{"formula": "non-crystalline HfO2 with 6.7 surface OH groups per square nanometer", "case": "tetrakis(dimethylamido)hafnium adsorbed on a full inhibitor layer of 1-octanethiol (bound by OctSH + OH* → C8H17S* + H2O; 4.2 per nm²), 1.19 nm² cell", "xc": "r2SCAN+rVV10", "remark": "not checked against measurements; one patch of a glass that a learned potential made", "E_ads of the molecule (negative = bound) [eV]": -0.67}